Simulation summary

According to DFT-PBEsol, AuAgTa₆ in P4/mmm has a density of states within about 0.4 eV of the Fermi level of 0.882 states/eV per atom.